Computed values

Task: estimate the r2SCAN meta-GGA result for ZrPdZn (#194).
Answer: bulk modulus 135 GPa

Task: estimate the r2SCAN meta-GGA result for Y2MgMnC (P4/mmm).
Answer: bulk modulus 76 GPa